| Crystal | Symmetry | Case | Theory | Remark | Workfunction [eV] |
|---|---|---|---|---|---|
| tetragonal BaIr2As2 | I4/mmm | (100)-oriented surface, 8.1 Å thin film | r2SCAN+rVV10+SOC | - | 3.62 |
| CeC2 | - | (110)-oriented slab, ca. 10 Å thick, outermost cerium exchanged for strontium | vdW-DF2 | - | 2.59 |
| rhombohedral Sc4HfAl2 | R-3m | (10-11)-oriented surface, 4.1 Å thin film | SOGGA | - | 3.40 |
| Ti2VC3 | I4/mmm | (100) surface, 7.5 Å film | r²SCAN | - | 4.02 |
| rhombohedral AuCoS2 | R-3m | (10-10)-oriented surface, 3.8 Å thin film | r²SCAN | doubtful | 5.64 |
| tetragonal CaBi | P4/mmm | (110)-oriented surface, 5.2 Å thin film | r2SCAN+D3(BJ) | - | 3.88 |
| Ag5Se | P-62m | (10-10) surface, 17.5 Å film | HSE06 | - | 5.05 |
| Ba2SrFeO6 | I4/m | (100) surface, 8.8 Å film | PBEsol | - | 4.59 |
| monoclinic RuIr2Co | Cm | (010)-oriented surface, 6.7 Å thin film | PBEsol | - | 4.77 |
| tetragonal MnAu2Ag | I-4m2 | (100)-oriented surface, 6.0 Å thin film | PBEsol | - | 4.69 |
| MgAgSn | F-43m | (110) surface, 9.1 Å film | r²SCAN | - | 4.39 |
| tetragonal Ir4CuAl5 | P4/mmm | (110)-oriented surface, 8.4 Å thin film | HSE06 | - | 5.09 |
| Nb2Ir2In | P4/mbm | (100) surface, 11.5 Å film | HSE06 | - | 4.16 |
| monoclinic Y5Ir2 | C2/c | (001)-oriented surface, 10.6 Å thin film | v2-sregTM | - | 3.28 |
| ZrTiAs2 | R3m | (11-20) surface, 7.3 Å film | BLYP | - | 3.63 |
| cubic MgHfNiZn | F-43m | (110)-oriented surface, 4.4 Å thin film | r²SCAN | - | 4.10 |
| Au2Cu | - | (001)-oriented slab, ca. 11 Å thick, outermost gold exchanged for palladium | HISS | - | 5.01 |
| hexagonal Co2PdNi | P-6m2 | (11-20)-oriented surface, 5.1 Å thin film | PBEsol | - | 4.57 |
| tetragonal NbPd7 | I4/mmm | (100)-oriented surface, 3.9 Å thin film | r2SCAN+SOC | - | 4.87 |
| SrZn2 | P63/mmc | (11-20) surface, 8.7 Å film | GAM | - | 3.09 |
| cubic SrCaAuAg | F-43m | (110)-oriented surface, 7.9 Å thin film | HSE06 | - | 2.65 |
| MgZn2Al2 | I4/mmm | (100) surface, 9.7 Å film | TM | - | 4.22 |
| hexagonal CaPt2In | P63/mmc | (10-10)-oriented surface, 7.9 Å thin film | HSE06 | - | 3.56 |
| monoclinic PtInF6 | C2/m | two-dimensional crystal, 2L | HSE06+D3(BJ) | - | 6.61 |
| hexagonal TiZnGa | P-6m2 | (11-20)-oriented surface, 8.4 Å thin film | r2SCAN+SOC | - | 4.63 |
| Sc3CAs | Cmcm | (100) surface, 7.1 Å film | HSE06 | - | 3.16 |
| LiInF3 | P-1 | (001) surface, 13.2 Å film | PBEsol | - | 5.43 |
| orthorhombic BaPdZn2 | Cmcm | (001)-oriented surface, 11.3 Å thin film | r2SCAN-L | - | 3.40 |
| tetragonal Ni7GaAs2 | I4/mmm | (100)-oriented surface, 5.4 Å thin film | PBEsol | doubtful: the cells may differ in a second way, such as a distortion that only some of them made, so their differences needn't come from the stated change | 4.62 |
| orthorhombic GeSiCSn | Pmm2 | (100)-oriented surface, 12.6 Å thin film | PBEsol | doubtful | 4.73 |
| monoclinic V2PtNi8 | C2/m | (001)-oriented surface, 10.8 Å thin film | WC | - | 4.10 |
| monoclinic Mn2Fe3Co2 | C2/m | (110)-oriented surface, 7.6 Å thin film | PBEsol | - | 4.74 |